First-principles data

Within r2SCAN, the recoil ejection of OH from the surface of Si<sub>0.5</sub>Ge<sub>0.5</sub> (100) (2×1) dimer-reconstructed surface, one H per dimer atom, with 19.6 extra O/nm² (whole OH group kicked along the outward surface normal, 1 O–Si bond to the surface, group's O atom 1.43 Å below the topmost atom, 1.22 nm² cell, 0 K) is found to have a bond length d_O–Si to the substrate before the impulse of 1.63 angstrom, an O-H bond distance internal to the group, pre-kick of 0.96 angstrom, a total Bader charge of the group before recoil of -0.80 e and a pre-kick Bader charge of the kicked O of -1.45 e.